La3Au2Si4 (C2/m, #12) by SevenNet-0 (machine-learned potential) -> bulk modulus 94 GPa
La6Pt2Au (P-31m) by PET-OMat-S (machine-learned potential) -> bulk modulus 39 GPa
YZr2Co3 (P4/mmm) by MACE-MPA-0 (machine-learned potential) -> bulk modulus 111 GPa
Zn3MnO4 (Pmmm, #47) by MACE-MPA-0 (machine-learned potential) -> bulk modulus 167 GPa
Ba2Cu2Cd2Te5 (P1, #1), P1 ordering, 59% unlike pairs by SevenNet-l3i5 (machine-learned potential) -> bulk modulus 30 GPa
Mo2SSe3 (P3m1, #156) by rev-vdW-DF2 -> bulk modulus 52 GPa
LiAgSr2Te2F2 (P-4m2) by PET-MAD-S 1.6 (machine-learned potential) -> bulk modulus 48 GPa
Ru2CuAl (P4/mmm) by LDA -> bulk modulus 251 GPa